Simulation summary

Compound  Symmetry  System  Method  Result
tetragonal ZrHfCN  P4mm  -  HSE03  density of states within about 0.4 eV of the Fermi energy 0.206 states/eV per atom
monoclinic Ga3AlS4I4  Cm  -  rVV10  hole effective mass mh* harmonically averaged over directions 0.782 m₀; Voigt–Reuss–Hill shear modulus 12.53 GPa; Young's modulus (Voigt–Reuss–Hill average) 31.43 GPa; highest Gamma-point phonon wavenumber of the calculated cell 400.1 cm-1; energy of mixing ΔE_mix (reference states: GaSI and AlSI, both in space group Pmn21) 0.796 meV atom⁻¹; polycrystalline Poisson's ratio ν (Hill average) 0.254
monoclinic Pt7Mg3  C2/m  -  PBEsol  lowest optical phonon frequency at Γ (imaginary shown as negative) 70.97 cm-1
monoclinic GaLa3O  C2/m  (010) surface, slab thickness = 8.7 Å  r2SCAN  mean nearest-neighbour (NN) spacing 2.557 angstrom; z_max − z_min of the slab's atomic positions 6.931 angstrom; minimum interatomic distance 2.253 angstrom
HgZn3SSe3  Cm  (010) surface, 6.0 Å film  HSE06  E_vac − E_CBM 3.75 eV
tetragonal ZnAg2La3  P4/mmm  (110) surface, slab thickness = 5.3 Å  HSE06  work function φ 2.68 eV
trigonal Zn3MgSe3Te  P3m1  -  PBEsol  average volume per atom 24.7 Å3/atom
SnWMoS6  -  neutral Sn-on-S antisite (next to 2 Mo and 1 W) in a sheet, 27-atom cell, from the pure elements  SevenNet-l3i5 (machine-learned potential)  defect formation energy 1.76 eV